Computed values

reaction cyclo[C(C(C)(CH))CHCHCCHCH]* → CHCHC(C(C)(CH))CHCHC* on Ru(10-11) / harmonic transition-state theory on optB88-vdW//rev-vdW-DF2 (remark: the same calculation in rev-vdW-DF2 missed its lab check on barriers) / decadic logarithm of the forward rate coefficient in s⁻¹ at 200 °C: 2.7 / decadic logarithm of the forward rate coefficient in s⁻¹ at 300 °C: 4.6 / decadic logarithm of the forward rate coefficient in s⁻¹ at 400 °C: 5.9 / log10 of the reverse rate constant in s⁻¹ at 300 °C: 1.7
AlHCl(ads) → AlH(ads) + Cl(ads) on the Mo(110) surface / harmonic transition-state theory on r²SCAN+rVV10//rev-vdW-DF2 (remark: the same calculation in rev-vdW-DF2 missed its lab check on barriers; further bonds break past the saddle) / decadic logarithm of the forward rate coefficient in s⁻¹ at 200 °C: 7.6 / decadic logarithm of the forward rate coefficient in s⁻¹ at 300 °C: 8.3 / decadic logarithm of the forward rate coefficient in s⁻¹ at 400 °C: 8.9 / log10 of the site-normalized backward rate constant in s⁻¹ at unit coverages, 300 °C: 7.6